gallium mononitride, Mn replacing Ga paired with As replacing N, charge +2, spin 1, about C3v symmetry, nucleus: Ga with 4 N at 1.93 to 2.03 Å, 3.26 Å from the atom with the most spin, mean of 6 alike by hybrid DFT (HSE06) (remark: the isotropic part lacks core polarization) → A_iso(⁶⁹Ga) 29.5 MHz, anisotropic part (A∥ − a_iso)/2 of the ⁶⁹Ga hyperfine interaction 0.99 MHz